First-principles data

one Ne atom on free-standing graphene with a single C vacancy was studied in rev-vdW-DF2 on r²SCAN+rVV10 geometries (remark: r2SCAN+rVV10 missed its lab check on the few such cases measured; a lower path may be missing; partly strain, at r2SCAN+rVV10's lattice constant), where its energy of the penetration transition state with respect to the free gas equals 6.65 eV and its energy barrier Eb for crossing the membrane from the physisorption well equals 6.68 eV.

Within r²SCAN+rVV10, one NH3 molecule on a free-standing h-BN monolayer with a pore of four hexagons fused like pyrene (16 atoms removed), each of the 10 pore-edge atoms saturated by one H (relaxed defect asymmetric between its two sides, one designated the upper) (remark: r2SCAN+rVV10 missed its lab check on the few such cases measured; only a gas that has settled in a well meets a barrier) is found to have an energy of the penetration transition state with respect to the free gas of -0.30 eV.

Within RPBE-D3(0) on r²SCAN+rVV10 geometries, one N2 molecule on free-standing single-layer 1H-MoS2 with two S atoms removed, one from each face, from the closest possible pair of sites (remark: r2SCAN+rVV10 missed its lab check on the few such cases measured; the gas bonds to the opening on its way, and may stay there; the molecule can also react with the sheet; partly strain, at r2SCAN+rVV10's lattice constant) is found to have an energy of the penetration transition state with respect to the free gas of 0.85 eV and an energy barrier Eb for crossing the membrane from the physisorption well of 1.00 eV.

Within rev-vdW-DF2 on r²SCAN+rVV10 geometries, a single NO molecule on freestanding graphene with a pore formed by removing one six-carbon ring and capping each of the 6 edge atoms with one H (remark: r2SCAN+rVV10 missed its lab check on the few such cases measured; bonds of the sheet break open; the molecule pulls one of the sheet's atoms from its place; one such state, which may not be the lowest) is found to have an E(chemisorbed) − E(free gas) of 0.143 eV.